First-principles data

BaSrCaSnO (Pmmm) (superlattice with 1/1 periodicity) was studied in DFT (r2SCAN) (remark: doubtful), where its c-axis length equals 5.314 Å.
Within DFT (r2SCAN), MnGaB (C2/m) (remark: doubtful) is found to have a c-axis length of 5.671 Å and an average bond length from Ga to its 2 closest atoms of 2.200 Å.
Within rev-vdW-DF2, SnTeSe (P3m1) (superlattice with 3/3 periodicity) (remark: doubtful) is found to have a c-axis length of 18.34 Å.
Within DFT (r2SCAN), WPd2Cd (R-3m) (remark: doubtful) is found to have a c-axis length of 27.45 Å.
SrCdBiH (P4/nmm) was studied in DFT (r2SCAN) (remark: doubtful: two programs disagree under PBEsol), where its c-axis length equals 9.279 Å.
La2AgAuIn6 (P4mm) (superlattice with 1/1 periodicity) was studied in DFT (r2SCAN) (remark: doubtful), where its c-axis length equals 12.00 Å.
FeNiAu2 (P4mm) was studied in DFT (PBEsol) (remark: doubtful), where its c-axis length equals 7.326 Å.